Ag8Hg4CoGe3O16 in C2, (11-1)-oriented surface by DFT (r2SCAN) (remark: may be polar) => surface energy σ 0.53 J m-2
BaNiSi2 in Cmcm, (010)-oriented surface, no spin by DFT (r2SCAN) => surface energy σ 0.63 J m-2
Mg4Ti5TaO16 in P1, (010) surface by DFT (r2SCAN) (remark: may be polar) => surface energy σ 1.39 J m-2
Cu2Ga2SeS3 in C2, (11-1) surface by DFT (r2SCAN) => surface energy σ 0.50 J m-2
Sc2CuGa3 in Pmm2, (102)-oriented surface by DFT (r2SCAN) => surface energy σ 1.23 J m-2
Ca3Al3N5 in P-1, (-111)-oriented surface by r²SCAN+rVV10 => surface energy σ 1.60 J m-2
RhSnS in P21/c, (100) surface by r²SCAN+rVV10 => surface energy σ 1.25 J m-2
NiPtAl2 in P4/mmm, (103)-oriented surface, no spin by DFT (r2SCAN) => surface energy σ 1.63 J m-2
Ta11V4 in P42/mnm, (310)-oriented surface by DFT (r2SCAN) => surface energy σ 2.84 J m-2
NdHfSbO6 in P312, (10-11) surface by DFT (r2SCAN) => surface energy σ 1.12 J m-2
LaTa3O9 in P21/m, (10-1)-oriented surface by DFT (r2SCAN) => surface energy σ 0.52 J m-2
Mg2Ge2As3P in C2, (101)-oriented surface by DFT (r2SCAN) => surface energy σ 0.73 J m-2
Tm3Pd4Ge4 in Immm, (110)-oriented surface by DFT (r2SCAN) => surface energy σ 1.46 J m-2
Ba3NiRu2O9 in P63/mmc, (10-11)-oriented surface by DFT (r2SCAN) (remark: may be polar) => surface energy σ 1.02 J m-2
Hf4CN3 in R-3m, (01-15)-oriented surface by r²SCAN+rVV10 => surface energy σ 2.32 J m-2
PdPt31S32 in Immm, (111)-oriented surface by DFT (r2SCAN) => surface energy σ 1.14 J m-2
Gd3MgO in Pm-3m, (111)-oriented surface by r²SCAN+rVV10 => surface energy σ 1.07 J m-2
Bi4Ta2O11 in P-1, (100) surface by DFT (r2SCAN) => surface energy σ 0.55 J m-2
orthorhombic bismuth metasilicate in Cmc21, (310)-oriented surface by DFT (r2SCAN) => surface energy σ 0.68 J m-2
SnSe2 in I4/mcm, (213) surface by r²SCAN+rVV10 => surface energy σ 0.30 J m-2
Fe2Pt3 in Fdd2, (100)-oriented surface by DFT (r2SCAN) => surface energy σ 1.70 J m-2
La2SbH3 in C2/m, (20-1)-oriented surface by DFT (r2SCAN) => surface energy σ 0.51 J m-2
Ag8InGa7Se8S8 in P1, (2-10)-oriented surface by DFT (r2SCAN) => surface energy σ 0.40 J m-2
ScZrMnCo3 in R3m, (02-21)-oriented surface by DFT (r2SCAN) => surface energy σ 2.17 J m-2